Calculated properties

monoclinic Pt₂NiCu₂Al₅ (space group Cm, no. 8) was studied in hybrid DFT (HSE06), where its calculated VBM–CBM gap equals 0.0 eV.

Within DFT (PBEsol), Hf3Fe2Ni (space group I4/mmm) (I4/mmm order with 67% unlike pairs) is found to have a bulk modulus of 180 GPa.

Within hybrid DFT (HSE06), monoclinic Sn₃Sb₂Se₃Te₃ (space group C2/m, no. 12) is found to have a calculated VBM–CBM gap of 0.0 eV.

Within HSE06+D3, triclinic C₈H₁₂S₄ (space group P1̄, no. 2) (at 0.5 GPa) is found to have a calculated lowest direct bandgap of 2.714 eV.

LiLa2RuO6 (space group P21/c) (+2% uniaxial strain along [100]) was studied in DFT (r2SCAN), where its longest Ru bond length in the first coordination shell equals 1.962 angstrom and its avg. transverse strain ε_T equals -0.686 %.

tetragonal Cs₄RbAuO₂Se (space group P4/mmm, no. 123) was studied in HSEsol, where its calculated lowest direct bandgap equals 2.321 eV.

orthorhombic YPtAlGe (space group Cmcm, no. 63) (-4.5% biaxial strain in the (001) plane, other dimensions held) was studied in BEEF-vdW, where its electronic DOS in a window of about ±0.2 eV centered on the Fermi energy equals 0.439 states/eV per atom, its ΔE vs. the undeformed cell equals 65.07 meV per atom and its ⟨σ_∥⟩ (tension positive) equals -12.99 GPa.

AlB2N2As (space group P3m1) was studied in RPA@r²SCAN, where its formation energy equals -0.4 eV/atom.

BaSr2MgSb2O (space group I4mm) was studied in v2-sregTM (remark: doubtful), where its hole effective mass m_h* harmonically averaged over directions equals 0.408 mₑ.

beta-bismuth arsenate was studied in DFT (r2SCAN), where its hole effective mass m_h* harmonically averaged over directions equals 1.071 mₑ.

CuZnHgBSe4 (space group I-4) (+1% uniaxial strain along [100]) was studied in LC-ωPBE, where its calculated VBM–CBM gap equals 5.8 eV.

triclinic C₈H₂₆Al₂N₄ (space group P1̄, no. 2) (at 1.5 GPa) was studied in HSE06+D3(BJ), where its calculated VBM–CBM gap equals 5.0 eV.